Simulation summary

DFT (r2SCAN) predicts that D011 NiAl3 has a calculated density of 4.05 g/cm3, an energy above the convex hull of competing phases of -12 meV atom⁻¹, a cohesive energy of the solid of 4.27 eV atom⁻¹ and a total density of states (TDOS) at EF of 0.26 per eV per atom. As measured, it has a density of 3.95 g/cm³ (ε). r2SCAN+U gives Mn2TiO6 (Pnnm) a calculated density of 4.85 g/cm3 and an energy above the convex hull of competing phases of 8 meV atom⁻¹. r2SCAN+U gives CoMn2O3 (P42/mmc) a calculated density of 3.82 g/cm3 and an energy above the convex hull of competing phases of 118 meV atom⁻¹. DFT (r2SCAN) predicts that pyrochlore Sc2Ge2O7 has a calculated density of 5.20 g/cm3, an energy above the convex hull of competing phases of -8 meV atom⁻¹ and a cohesive energy of the solid of 6.02 eV atom⁻¹. r2SCAN+U gives Sr2CuO3 (Immm) a calculated density of 5.47 g/cm3 and an energy above the convex hull of competing phases of -30 meV atom⁻¹. DFT (r2SCAN) gives Ni2Te3O8 (C2/c) a calculated density of 5.70 g/cm3, an energy above the convex hull of competing phases of -19 meV atom⁻¹ and a cohesive energy of the solid of 4.12 eV atom⁻¹. DFT-PBEsol predicts that Cs6HgTl6Ge6 (R-3) has a calculated density of 6.10 g/cm3 and an energy above the convex hull of competing phases of 69 meV atom⁻¹. DFT (r2SCAN) predicts that NaCoGe2O6 (P-31m) has a calculated density of 4.55 g/cm3, an energy above the convex hull of competing phases of 8 meV atom⁻¹ and a cohesive energy of the solid of 4.79 eV atom⁻¹.